Computed values

r2SCAN run on RhAs₂(0 0 1) surface [#14] finished: surface energy per unit area = 1.13 J m⁻²